First-principles data

1. MgGe₂ZrO₅ (P3m1), biaxially strained by +1.5% in the (0001) plane: r²SCAN mh* (harmonic average over directions) 4.016 m0
2. GaAlB2N4 (P1), P1 order with 58% unlike pairs: PBEsol volume 9 Å3/atom
3. Zr₂TiPdSi₄ (Pm), biaxially strained by -1.2% in the (001) plane: PBEsol theoretical band gap 0.0 eV
4. MoTe₂, 2D sheet, both in-plane lattice constants changed by +3.6%: PBEsol theoretical band gap 0.9 eV
5. GeInSbSe₄ (I4̄m2): rev-vdW-DF2 volume 26 Å3/atom
6. PtNi₃Al₄ (Cmmm), shear strain of +3% between the [001] and [010] directions: PBEsol mean nearest-neighbour distance 2.479 angstrom, shortest Al–neighbor distance in the first coordination shell 2.460 angstrom, d_max from Al to its first coordination shell 3.103 angstrom
7. SnSi₅C₆ (P3m1): r²SCAN theoretical minimum direct energy gap 2.765 eV
8. SbMnSe₃ (C2/m): rev-vdW-DF2 maximum atom-resolved spin moment 2.731 μB